Simulation summary

Task: estimate the r2SCAN result for IrRh (C2/m, monoclinic).
Answer: field gradient Vzz (Ir) 1.85 ×10²¹ V/m², field gradient's asymmetry (Ir) 0.58, quadrupole coupling size (Ir) 36.4 MHz and highest NQR line (Ir) 19.2 MHz

Task: estimate the r2SCAN with spin–orbit coupling result for SnRhRuMn (F4̄3m, cubic).
Answer: magnetic anisotropy constant 0.12 MJ/m³ and magnetic anisotropy energy 0.047 meV per magnetic atom

Task: estimate the HSE06 with spin–orbit coupling result for electrons in Bi2B8O15 (P-1) (remark: The electrons are so heavy that they may hop rather than move in bands, which the calculation assumes).
Answer: Seebeck coefficient at 300 K (doping 1e+18 per cm³) -684 μV/K, Seebeck coefficient at 300 K (doping 1e+19 per cm³) -485 μV/K, Seebeck coefficient at 300 K (doping 1e+20 per cm³) -288 μV/K and Seebeck coefficient at 300 K (doping 1e+21 per cm³) -104 μV/K

Task: estimate the r2SCAN with HSE06 band edges result for Co on Zr's site in wurtsalt ZnZrN2 (P3m1).
Answer: transition level above valence band (+3/+2) 0.29 eV

Q: What does r2SCAN+rVV10 give for the 197Au Mössbauer effect in AuCoTe₄ (C2/m, monoclinic)?
A: The quadrupole splitting (Au) is -2.33 mm/s, the field gradient Vzz (Au) is -21.9 ×10²¹ V/m² and the field gradient's asymmetry (Au) is 0.12.

Task: estimate the r2SCAN result for a-Ti₀.₇Sm₀.₃O₁.₈₅/4H-SiC (remark: a learned potential made the glass).
Answer: insulator density 4.548 g/cm³ and insulator's optical permittivity 4.349

Q: What does r2SCAN+U give for NaV(SO4)2 (C2/m) (at 300 K)?
A: The lattice thermal conductivity (a) is 2.0 W/(m K), the lattice thermal conductivity (b) is 3.6 W/(m K) and the lattice thermal conductivity (c) is 1.1 W/(m K).

Task: estimate the r2SCAN+U result for CrHoO₄ (I4₁22, tetragonal).
Answer: rms displacement along one axis at 298 K (Ho) 0.067 Å, rms displacement along one axis at 298 K (Cr) 0.065 Å and rms displacement along one axis at 298 K (O) 0.094 Å

Task: estimate the r2SCAN result for V_Zr (q = 0) in Cr₅ZrP₃ (P2₁/m, monoclinic) (zirconium-rich environment).
Answer: unrelaxed formation energy 3.75 eV

Task: estimate the r2SCAN result for the 193Ir Mössbauer spectrum of SrIrO4 (Cmc21).
Answer: quadrupole splitting (Ir) -3.58 mm/s, field gradient Vzz (Ir) -20.6 ×10²¹ V/m² and field gradient's asymmetry (Ir) 0.89

Task: estimate the r2SCAN result for Ba2AuIn (P4/mmm).
Answer: quadrupole coupling size (Au) 104 MHz and highest NQR line (Au) 51.8 MHz

Q: What does r2SCAN give for Sr₅Ge₂Bi (I4/mcm, tetragonal)?
A: The electrons per atom (filled shells, Ge 4s) is 1.7, the band centre from the valence band top (filled shells, Ge 4s) is -7.80 eV, the electrons per atom (filled shells, Ge 4p) is 4.0, the band centre from the valence band top (filled shells, Ge 4p) is -1.52 eV, the electrons per atom (filled shells, Bi 6s) is 1.8 and the band centre from the valence band top (filled shells, Bi 6s) is -10.69 eV.

Task: estimate the r2SCAN+rVV10 result for ZnPS3 on PbI2.
Answer: interface dipole 0.002 eV

Q: What does r2SCAN with spin–orbit coupling give for Ag2MnSiS4 (I-42m)?
A: The orbital moments (spins along a, Mn) is 0.003 μB and the orbital moments (spins along [0 0.90 1], Mn) is 0.005 μB.

Task: estimate the HSE06 with spin–orbit coupling result for mobile electrons in FeAs₄ (C2/m, monoclinic).
Answer: Seebeck coefficient at 600 K (doping 1e+18 per cm³) -574 μV/K, Seebeck coefficient at 600 K (doping 1e+19 per cm³) -384 μV/K, Seebeck coefficient at 600 K (doping 1e+20 per cm³) -207 μV/K and Seebeck coefficient at 600 K (doping 1e+21 per cm³) -76 μV/K

Q: What does r2SCAN give for Cu₃Ni (P6₃/mmc, hexagonal)?
A: The width of hyperbolic range is 0.00 eV.

Task: estimate the r2SCAN+rVV10 with HSE06 band edges result for Cdᵢ in ordered Mg₀.₁₂₅Cd₀.₈₇₅Te (F4̄3m, cubic) (at the chemical potential limit most favorable to the defect) (remark: further charges may be stable).
Answer: formation energy with Fermi level in mid gap 0.88 eV

Q: What does r2SCAN give for MoCu₂CsBr₈ (C2/m, monoclinic)?
A: The spin wave stiffness is 1380 meV Å² and the exchange stiffness is 1.5 pJ/m.

Q: What does r2SCAN give for RhAuF₅ (C2/c, monoclinic)?
A: The field gradient Vzz (Au) is -13.7 ×10²¹ V/m², the field gradient's asymmetry (Au) is 0.54, the quadrupole coupling size (Au) is 182 MHz and the highest NQR line (Au) is 95.1 MHz.

Task: estimate the r2SCAN+rVV10 result for CdHg₂Te₃ (Cc, monoclinic).
Answer: rms displacement at 298 K (Te, a) 0.153 Å, rms displacement at 298 K (Te, b) 0.151 Å and rms displacement at 298 K (Te, c) 0.154 Å

Q: What does r2SCAN give for IrZr₄ (I4/m, tetragonal)?
A: The quadrupole coupling size (Ir) is 195 MHz and the highest NQR line (Ir) is 97.6 MHz.

Task: estimate the r2SCAN+rVV10 result for K2AuSb (Cmcm).
Answer: field gradient Vzz (Au) -47.7 ×10²¹ V/m² and field gradient's asymmetry (Au) 0.06

Task: estimate the r2SCAN with HSE06 band edges result for F_O in wadsleyite (Mg₂SiO₄) (Wyck. 4e, frac. coords [0, 0.25, 0.78]).
Answer: transition level above valence band (+1/0) 6.54 eV

Q: What does r2SCAN+rVV10 with HSE06 band edges give for I-43d Bi4Ge3O12(110) on F-43m CdS(110) (remark: this method missed its lab check)?
A: The conduction offset (film less substrate) is 1.50 eV.